Calculated properties

transition-state theory on HSE06-D3(BJ)//r2SCAN+rVV10 gives the ligand transfer F* + SiI4 → I* + SiFI3, which hands I to a top Zn atom (originally bonded to 4 F and 1 O) on fluorinated wurtzite ZnO(10-10), with 11.9 F per nm² (1.34 nm² cell) (remark: r2SCAN+rVV10 missed its lab check on barriers; the surface is metastable, as it has a lower form) a log10 of the rate per empty site in s⁻¹ for gas-phase reactant at 1 Torr crossing the barrier at 250 °C of 4.3, a log10 of the rate per empty site in s⁻¹ for gas-phase reactant at 1 Torr crossing the barrier at 350 °C of 3.6, a log10(k/s⁻¹) from the adsorbed state at 150 °C of 8.7, a log10(k/s⁻¹) from the adsorbed state at 250 °C of 9.4 and a log10(k/s⁻¹) from the adsorbed state at 350 °C of 9.8.
rev-vdW-DF2 predicts that the band of the symmetric C-H stretch of CH3 bonded to N (6 modes per cell) at the reacting site after the step Ge-H* + Hf(NMe2)4 → Ge-Hf(NMe2)3* + HNMe2 on H-terminated Ge(111) (one H per surface Ge atom) (slab model with a cell area of 1.2 nm²) (remark: the product may have lower forms) has a harmonic vibrational frequency (intensity-weighted average) of 2872 cm⁻¹.
DFT (r2SCAN) predicts that an In atom (bonded to 6 O; 2.45 Å from the defect) at interstitial H (charge +1; as a hydroxyl; nearest metals Zn at 2.2 Å, In at 2.4 Å, In at 2.6 Å, Ga at 2.6 Å and In at 2.9 Å) in amorphous In-Ga-Zn oxide (In:Ga:Zn = 3:1:1) (remark: such values missed their lab check, which had only other elements; a learned potential made the glass) has a C_Q(¹¹⁵In) of 166 MHz and an EFG asymmetry parameter η of 0.62.
PBEsol on rescaled r2SCAN geometries predicts that F trapped at a vacancy of Ta in hexagonal Ta2AlC (tantalum aluminum carbide) (P6_3/mmc, no. 194) (F coordinated by 3 Al and 1 Ta, vacancy formation energy included, F from HF releasing H2, removed Ta referenced to elemental Ta) (remark: not checked against measurements) has a dissolution energy neglecting zero-point vibrations of 3.39 eV and a zero-point-corrected dissolution energy (zero-point term from r²SCAN) of 3.32 eV.